Calculated properties

HSE predicts that a native S interstitial (S_i) in monoclinic ordered ZrSe0.5S1.5 in C2/m (remark: further charges may be stable) has a (0/-2) thermodynamic transition level above the valence band edge of 1.13 eV and a (0/-2) thermodynamic transition level below the conduction band edge of 0.22 eV.
r²SCAN with HSE06 band edges gives a Nb dopant on a Hf site (NbHf) in orthorhombic Ca2Al2Hf2O9 in Pbcn a (-2/-3) thermodynamic transition level above the valence band edge of 6.77 eV and a (-2/-3) thermodynamic transition level below the conduction band edge of 0.07 eV.
r²SCAN predicts that a complex of a P substitutional and an As substitutional (PC–AsC) in cubic diamond (carbon) (remark: As_C–P_C(0) is lower with its parts further apart) has a (+1/0) thermodynamic transition level above the valence band edge of 3.15 eV.
r²SCAN with HSE06 band edges gives interstitial N in Sm2O2(CN2) in P-3m1 (remark: further charges may be stable; 4f levels left out) a (+3/+2) thermodynamic transition level above the valence band edge of 0.38 eV.
r²SCAN with HSE06 band edges gives interstitial Al in GaAl2P3 in Cc (remark: further charges may be stable) a (+3/+1) thermodynamic transition level above the valence band edge of 0.78 eV and a (+3/+1) thermodynamic transition level below the conduction band edge of 1.51 eV.
HSE gives Pb on the Ti site (PbTi) in tetragonal lead titanium oxide a (0/-2) thermodynamic transition level above the valence band edge of 1.66 eV and a (0/-2) thermodynamic transition level below the conduction band edge of 1.46 eV.
HSE predicts that an oxygen divacancy (VO–VO) in θ-aluminium oxide in C2/m has a (+2/0) thermodynamic transition level above the valence band edge of 3.42 eV, a (+2/0) thermodynamic transition level below the conduction band edge of 3.15 eV, a (0/-1) thermodynamic transition level above the valence band edge of 6.37 eV and a (0/-1) thermodynamic transition level below the conduction band edge of 0.20 eV.
DD-RSH-CAM predicts that an interstitial B atom (B_i) in rutile tin(IV) oxide (remark: further charges may be stable) has a (+3/+2) thermodynamic transition level above the valence band edge of 3.93 eV, a (+3/+2) thermodynamic transition level below the conduction band edge of 0.22 eV, a (+2/+1) thermodynamic transition level above the valence band edge of 4.05 eV, a (+2/+1) thermodynamic transition level below the conduction band edge of 0.10 eV, a (+1/0) thermodynamic transition level above the valence band edge of 4.12 eV and a (+1/0) thermodynamic transition level below the conduction band edge of 0.03 eV.
HSE gives O vacancy in NaPO3NH3 in P63 (remark: further charges may be stable) a (+2/0) thermodynamic transition level above the valence band edge of 2.32 eV and a (+2/0) thermodynamic transition level below the conduction band edge of 4.74 eV.
HSE gives a vacancy on the Se sublattice (VSe) in cubic BiRhSe in P213 a (+2/+1) thermodynamic transition level above the valence band edge of 0.13 eV, a (+2/+1) thermodynamic transition level below the conduction band edge of 0.57 eV, a (+1/0) thermodynamic transition level above the valence band edge of 0.17 eV and a (+1/0) thermodynamic transition level below the conduction band edge of 0.54 eV.
r²SCAN with HSE06 band edges gives a La dopant on a Ba site (LaBa) in orthorhombic BaGa4O7 in Pmn21 a (+1/0) thermodynamic transition level above the valence band edge of 4.55 eV, a (+1/0) thermodynamic transition level below the conduction band edge of 0.03 eV, a (0/-1) thermodynamic transition level above the valence band edge of 4.58 eV and a (0/-1) thermodynamic transition level below the conduction band edge of 0.00 eV.
HSE gives Ho vacancy in HoMoB4 in Pbam (remark: 4f levels left out) a (-2/-3) thermodynamic transition level above the valence band edge of 0.38 eV and a (-2/-3) thermodynamic transition level below the conduction band edge of 0.13 eV.